First-principles data

rev-vdW-DF2 run on C2(ads) on Al-terminated CuAl2(001), θ phase finished: minimum bond length from adsorbed-species carbon to surface aluminum = 2.02 Å, minimum bond length from adsorbed-species carbon to surface copper = 2.09 Å, intramolecular C–C bond length of the adsorbed species = 1.39 Å